Ti₅Al₂C₃ [R-3m, no. 166], germanium substitutional on aluminum (Ge(Al)), sublattice concentration 1/8 by HSE06 => average DOS within approximately ±0.4 eV of the Fermi level 0.242 states/eV per atom
TaWMo₂ [P4/mmm, no. 123], neutral tantalum vacancy defect (Vac(Ta)), 32-atom simulation cell by r²SCAN => average DOS within approximately ±0.4 eV of the Fermi level 0.603 states/eV per atom
Ca₄RhPd₃ [P4/mmm, no. 123], neutral palladium vacancy defect (Vac(Pd)) (site 3 of 3), 32-atom simulation cell by vdW-DF-cx => average DOS within approximately ±0.4 eV of the Fermi level 0.411 states/eV per atom
Sc2IrO6 [P42/mnm] by PBEsol => average DOS within approximately ±0.4 eV of the Fermi level 0.613 states/eV per atom, shear modulus (VRH average) 66.34 GPa, Hill Young's modulus E_H 178.7 GPa, elastic stiffness coefficient c11 231.0 GPa, elastic stiffness coefficient c12 194.8 GPa, elastic stiffness coefficient c13 144.9 GPa
ScCu5 [F-43m], Mg substituting for Sc, 25% Mg by r²SCAN => average DOS within approximately ±0.4 eV of the Fermi level 0.475 states/eV per atom
Ca₂Cu₃Al [P6₃/mmc, no. 194] by PBEsol => average DOS within approximately ±0.4 eV of the Fermi level 0.489 states/eV per atom, highest zone-center phonon frequency of the computed cell 265.9 cm^-1
WCo₄NiSi₉ [R3m, no. 160] by AM05 => average DOS within approximately ±0.4 eV of the Fermi level 0.323 states/eV per atom
LaPt6Ga4 [P-6m2], Li substituting for Ga (9-fold site), 1 in 12 by HSE06 => average DOS within approximately ±0.4 eV of the Fermi level 0.328 states/eV per atom
LaYGaAl [F-43m, no. 216] by r2SCAN+SOC => average DOS within approximately ±0.4 eV of the Fermi level 0.432 states/eV per atom
L12 VPd₃, yttrium substitutional on vanadium (Y(V)), sublattice concentration 1/8 by HSE06 (remark: doubtful: the run may have ended in a false, metastable or unconverged electronic or spin state) => average DOS within approximately ±0.4 eV of the Fermi level 0.563 states/eV per atom, DOS spin polarization near E_F 36.16 %, net spin magnetisation per cell 12.79 μB, maximum site-projected spin moment 2.195 μB
Sc₆As₃SeS₂ [C2/m, no. 12], neutral scandium-on-arsenic antisite defect (Sc(As)) (site 2 of 2), 36-atom simulation cell by PBEsol => average DOS within approximately ±0.4 eV of the Fermi level 0.502 states/eV per atom
TiAl3-type Pd₃In, zirconium substitutional on indium (Zr(In)), sublattice concentration 1/8 by HISS => average DOS within approximately ±0.4 eV of the Fermi level 0.247 states/eV per atom
Sc₄Ru₂ZnGa [R-3m, no. 166], silver substitutional on zinc (Ag(Zn)), sublattice concentration 1/4 by PBEsol => average DOS within approximately ±0.4 eV of the Fermi level 0.567 states/eV per atom
Ag₂V₃S₆Se [P-62m, no. 189] by HSE06 => average DOS within approximately ±0.4 eV of the Fermi level 0.359 states/eV per atom
VCr5 [Cmmm], neutral Cr vacancy (next to 4 Cr and 4 V), 24-atom cell by HISS => average DOS within approximately ±0.4 eV of the Fermi level 0.449 states/eV per atom
SrMg₆Au₄ [P-6m2, no. 187], neutral magnesium-on-gold antisite defect (Mg(Au)) (9-fold site), 33-atom simulation cell by rev-vdW-DF2 => average DOS within approximately ±0.4 eV of the Fermi level 0.446 states/eV per atom